With r²SCAN, we obtain for Ti4N3 (R-3m) a phonon energy at which the cumulative resistivity at 77 K reaches 50% of its total of 27 meV.